Calculated properties

formula, symmetry, method, V/N [Å³ per atom]
tetragonal ZrNbAs, "I4/mmm, no. 139", HSE06 hybrid DFT, 18.2
monoclinic BaSrPb4As4, "P2/m, no. 10", r2SCAN+rVV10+SOC, 30.7